First-principles data

Compound  Case  Theory  O-H bond length of the most positive H [Å]  Zero-point energy [kJ/mol]  Coordination number of Mg
aqueous [Mg(OH)2(H2O)4]  distorted octahedral, singlet  B3LYP-D4/C-PCM with no outer waters  0.970  316.6  6